DFT results

compound  system  theory  remark  result
otherwise clean InAs(110) surface  reaction AsH3(g) + Cl* → AsH2* + HCl(g) (exchange with a surface group; the molecule's H atom bonds to the surface group's Cl atom, and the rest of the molecule stays on the surface) at a surface In atom, neighbouring As atom carrying H, lateral cell area 1.57 nm²  RPBE//r2SCAN+rVV10  not checked against measurements; no saddle was found  activation barrier relative to the adsorbed state 0.88 eV
hydrogen-passivated (2×1) reconstruction of the germanium (001) surface, outside the reaction site  reaction SiH3Cl(g) → SiH3* + Cl* (dissociative adsorption; SiH3 goes to the Ge atom and Cl to the Sn atom) at the two atoms of one dimer (bare Ge and bare Sn), in-plane supercell area 2.56 nm²  r2SCAN+rVV10  this method missed its lab check on barriers; a lower path may exist  activation barrier relative to the adsorbed state 0.65 eV; saddle-point energy relative to the separated reactants 0.16 eV; reverse barrier 1.64 eV; ΔE‡_overall, largest rise from any state to a subsequent one 0.65 eV
uncovered Al(111) surface  reaction BCl3 → BCl2* + Cl* (dissociative adsorption), in-plane supercell area 1.10 nm²  RPBE//r2SCAN+rVV10  r2SCAN+rVV10 missed its lab check on barriers  activation barrier relative to the adsorbed state 0.04 eV; saddle-point energy relative to the separated reactants 0.33 eV; reverse barrier 0.18 eV; ΔE‡_overall, largest rise from any state to a subsequent one 0.33 eV
uncovered AlN (10-10) crystal face  etch step SOCl2(g) → Cl (on 1 Al) + SOCl (on 1 Al and 1 N), with the surface's Al-N formed, and Al-N parted (SOCl2 breaking its S-Cl bond), A_cell = 0.93 nm²  r2SCAN+rVV10  not checked against measurements; crowded by its periodic images; no saddle was found  activation energy relative to the start of the reaction path 0.00 eV
hydroxylated α-Al2O3(0001) with 15.3 bridging OH per nm²  reaction O-SiH2(NEt2)* + H2O → O-SiH2(OH)* + HNEt2 (co-reactant's ligand exchange; following O-H* + SiH2(NEt2)2 → O-SiH2(NEt2)* + HNEt2; the grafted Si is bonded to one O of the surface), A_cell = 1.37 nm²  HSE06-D3(BJ)//r2SCAN+rVV10  r2SCAN+rVV10 missed its lab check on barriers; a higher saddle may lie on the way  energy barrier relative to the adsorbed reactants 1.86 eV; relative energy of the TS (separated reactants = 0) 1.22 eV; reverse activation energy relative to the adsorbed products 2.12 eV
beta-Si3N4 (0001) surface, 6.0 NH2/nm² + 6.0 NH/nm²  reaction N-H* + SbCl3 → N-SbCl2* + HCl (first ligand exchange), in-plane supercell area 1.50 nm²  rev-vdW-DF2//r2SCAN+rVV10  r2SCAN+rVV10 missed its lab check on barriers; a higher saddle may lie on the way; no saddle was found  activation barrier relative to the adsorbed state 1.60 eV
LiF(100) facet  ligand transfer F* + B(NMe2)3 → NMe2* + BF(NMe2)2, which hands NMe2 to a top Li atom (originally bonded to 5 F), 1.18 nm² slab cell  RPBE//r2SCAN+rVV10  r2SCAN+rVV10 missed its lab check on barriers; a lower path may exist; a surface atom is also pulled from its site; the saddle may be that of another motion  activation barrier relative to the adsorbed state 2.94 eV; transition-state energy vs. reactants at infinite separation 3.35 eV; reverse activation energy from the adsorbed products 0.29 eV
bare monoclinic HfO2(-111)  reaction Sn(NMe2)4 → Sn(NMe2)3* + NMe2* (dissociative adsorption), 1.31 nm² cell  HSE06-D3(BJ)//r2SCAN+rVV10  r2SCAN+rVV10 missed its lab check on barriers; a higher saddle may lie on the way; a lower path may exist; crowded by its periodic images; the saddle covers only a later part of the step  activation barrier relative to the adsorbed state 0.64 eV; saddle-point energy relative to the separated reactants -2.88 eV; ΔE‡_overall, largest rise from any state to a subsequent one 0.64 eV